First-principles data

CoZnMgF6 (10-10) in P-31c, #163, outermost layer ZnF2 (out of ZnCoF4), subsurface CoF2 (out of ZnCoF4) and Mg2F4 by r²SCAN+U => E − E_VBM of occupied surface states 0.54 eV, unoccupied surface-state depth (Ec − Ess) 0.42 eV, direction-averaged surface stress (tensile positive) -0.3 N/m
Ga3Bi5Cl12 (10-14) in R-3c, #167, outermost layer Cl, subsurface Ga, Cl, Cl, BiCl, Cl, Cl and Bi by r²SCAN+rVV10 => E − E_VBM of occupied surface states 0.11 eV, direction-averaged surface stress (tensile positive) 0.1 N/m
CrTbTeO6 (10-10) in P-31c, #163, outermost layer Cr (out of CrTe), subsurface half a plane of O, half a plane of O, Te (out of CrTe) and Tb2O4 by r²SCAN+U (remark: 4f levels left out) => E − E_VBM of occupied surface states 0.13 eV, unoccupied surface-state depth (Ec − Ess) 0.98 eV, direction-averaged surface stress (tensile positive) -0.3 N/m
melilite-type ZnSr2Si2O7 (100), outermost layer O, subsurface Sr by r²SCAN => E − E_VBM of occupied surface states 0.68 eV, unoccupied surface-state depth (Ec − Ess) 0.21 eV, direction-averaged surface stress (tensile positive) 0.8 N/m
NiSrF6 (01-12) in R-3m, #166, outermost layer F, subsurface 2 F by r²SCAN+U => E − E_VBM of occupied surface states 0.61 eV, unoccupied surface-state depth (Ec − Ess) 0.18 eV, direction-averaged surface stress (tensile positive) 1.3 N/m
AlInSr2S5 (010) in Cmc21, #36, outermost layer half a plane of S, subsurface S by r²SCAN => E − E_VBM of occupied surface states 1.01 eV, direction-averaged surface stress (tensile positive) -0.1 N/m
NaSr3SbO6 in R-3c, (10-11) surface, ending in half a plane of NaSr over O by r²SCAN => E − E_VBM of occupied surface states 0.73 eV, unoccupied surface-state depth (Ec − Ess) 0.92 eV, direction-averaged surface stress (tensile positive) -0.2 N/m
RbMnP2O7 in P21/c, (100) surface, ending in O over PO and 2 O by r²SCAN+U => E − E_VBM of occupied surface states 0.61 eV, direction-averaged surface stress (tensile positive) 0.5 N/m
C30H28CuN8O6S2 (010) in P-1, #2, outermost layer S, subsurface H and, on the other side, outermost layer 2 H, subsurface 2 C by r²SCAN+rVV10 => E − E_VBM of occupied surface states 0.97 eV, average tensile surface stress (τ11 + τ22)/2 0.1 N/m
CaBiVO5 in Pbca, (001) surface, ending in O over O by r²SCAN => E − E_VBM of occupied surface states 0.29 eV, direction-averaged surface stress (tensile positive) 0.1 N/m
Co4B6O13 (110) in I-43m, #217, outermost layer half a plane of B, subsurface 2 O by r²SCAN+U => E − E_VBM of occupied surface states 0.41 eV, unoccupied surface-state depth (Ec − Ess) 0.23 eV, direction-averaged surface stress (tensile positive) -0.8 N/m
β-VO5S (101) in Pnma, #62, outermost layer O, subsurface V by r²SCAN+U => E − E_VBM of occupied surface states 0.57 eV, direction-averaged surface stress (tensile positive) 0.3 N/m
CaSr5O6 (10-1) in C2/m, #12, outermost layer CaSr5O6, subsurface CaSr5O6 by r²SCAN => E − E_VBM of occupied surface states 0.23 eV, unoccupied surface-state depth (Ec − Ess) 0.57 eV, direction-averaged surface stress (tensile positive) 1.8 N/m
type-II clathrate Ge in Fd-3m, (111) surface, ending in 6 Ge over 3 Ge by r²SCAN => E − E_VBM of occupied surface states 0.25 eV, unoccupied surface-state depth (Ec − Ess) 0.20 eV, direction-averaged surface stress (tensile positive) -0.2 N/m
reidite (ZrSiO4), (101)-oriented surface, outermost layer ZrO, subsurface O by r²SCAN => E − E_VBM of occupied surface states 0.41 eV, unoccupied surface-state depth (Ec − Ess) 0.24 eV, direction-averaged surface stress (tensile positive) 1.1 N/m
pyrite FeS2 in Pa-3, (100) surface, ending in S over Fe by r²SCAN => E − E_VBM of occupied surface states 0.15 eV, direction-averaged surface stress (tensile positive) 0.4 N/m
beta-V2Mg2O7 (01-1), outermost layer O, subsurface O by r²SCAN => E − E_VBM of occupied surface states 1.03 eV, direction-averaged surface stress (tensile positive) 0.8 N/m
NiZnO2 (10-11) in R-3m, #166, outermost layer half a plane of Zn, subsurface O by r²SCAN+U => E − E_VBM of occupied surface states 0.38 eV, unoccupied surface-state depth (Ec − Ess) 0.68 eV, direction-averaged surface stress (tensile positive) -0.5 N/m
ZnSO4·H2O (010) in C2/c, #15, outermost layer 2 O, subsurface 2 H by r²SCAN => E − E_VBM of occupied surface states 0.67 eV, unoccupied surface-state depth (Ec − Ess) 0.32 eV, direction-averaged surface stress (tensile positive) 1.7 N/m
cation-ordered rocksalt NbLi3O4 (310), outermost layer LiO (out of NbLi3O4), subsurface half a plane of Li4O4, Li2NbO3 (out of NbLi3O4) and Li2NbO3 by r²SCAN => E − E_VBM of occupied surface states 0.18 eV, direction-averaged surface stress (tensile positive) 0.8 N/m
Li3TaO4 in Pmn21, (010) surface, ending in 2 Li over 2 O by r²SCAN => E − E_VBM of occupied surface states 0.17 eV, unoccupied surface-state depth (Ec − Ess) 0.17 eV, direction-averaged surface stress (tensile positive) -0.2 N/m
AgCSO3F3 (10-11) in R-3, #148, outermost layer F, subsurface O (out of AgO), F, C (out of CF), S, O, F (out of CF), O, Ag (out of AgO) and F by r²SCAN+rVV10 => E − E_VBM of occupied surface states 0.80 eV, direction-averaged surface stress (tensile positive) -0.1 N/m
PdGeF6 (10-11) in R-3, #148, outermost layer half a plane of Pd, subsurface F by r²SCAN => E − E_VBM of occupied surface states 0.95 eV, unoccupied surface-state depth (Ec − Ess) 0.41 eV, direction-averaged surface stress (tensile positive) -0.8 N/m
ordered Hf0.5Zr0.5O2 (001) in I41/a, #88, outermost layer 2 O, subsurface HfZr by r²SCAN => E − E_VBM of occupied surface states 0.69 eV, direction-averaged surface stress (tensile positive) 2.5 N/m
beta-Y2Si2O7 (111) in C2/m, #12, outermost layer O, subsurface YO by r²SCAN => E − E_VBM of occupied surface states 0.20 eV, unoccupied surface-state depth (Ec − Ess) 0.41 eV, direction-averaged surface stress (tensile positive) -0.1 N/m
GaAlN2 in I-42d, (110) surface, ending in GaAlN2 over GaAlN2 by r²SCAN => E − E_VBM of occupied surface states 0.32 eV, unoccupied surface-state depth (Ec − Ess) 0.36 eV, direction-averaged surface stress (tensile positive) -0.8 N/m
CuSrSbOSe2 (10-1) in P21/m, #11, outermost layer Cu, subsurface Se by r²SCAN => E − E_VBM of occupied surface states 0.13 eV, direction-averaged surface stress (tensile positive) -0.1 N/m
CaSr2O3 (21-32) in P-3m1, #164, outermost layer CaSr2O3, subsurface CaSr2O3 by r²SCAN => E − E_VBM of occupied surface states 0.26 eV, unoccupied surface-state depth (Ec − Ess) 0.68 eV, direction-averaged surface stress (tensile positive) 0.7 N/m
monoclinic Y2O3 in C2/m, (100) surface, ending in half a plane of O over YO by r²SCAN => E − E_VBM of occupied surface states 0.39 eV, direction-averaged surface stress (tensile positive) -0.3 N/m
Sc4BaSi5O17 (100) in P21/m, #11, outermost layer 2 O, subsurface Sc2O7 by r²SCAN => E − E_VBM of occupied surface states 0.76 eV, unoccupied surface-state depth (Ec − Ess) 0.18 eV, direction-averaged surface stress (tensile positive) 2.0 N/m
Pr3NS3 (001) in Pnma, #62, outermost layer S, subsurface S, Pr, Pr, Pr, NS, NS, Pr, Pr, Pr, S, S, S, S and 2 Pr by r²SCAN (remark: 4f levels left out) => E − E_VBM of occupied surface states 0.12 eV, direction-averaged surface stress (tensile positive) -0.2 N/m
AlCoY3S7 (10-10) in P63, #173, outermost layer S, subsurface S and Y by r²SCAN => E − E_VBM of occupied surface states 0.16 eV, direction-averaged surface stress (tensile positive) 1.6 N/m